Ru$_5$Ir intermetallic (space group #189), (10-10) face, film thickness 16.2 Å by DFT (LDA) => computed bandgap energy 0.00 eV
FeCoNi$_2$ intermetallic (space group #164), (10-10) face, film thickness 6.4 Å by PBEsol+DMFT => computed bandgap energy 0.00 eV
Sr$_6$ZnBi$_2$ intermetallic (space group #189) by DFT (LDA) => computed bandgap energy 0.00 eV
NiPdZn10 (space group Imm2) by DFT (LDA) => computed bandgap energy 0.00 eV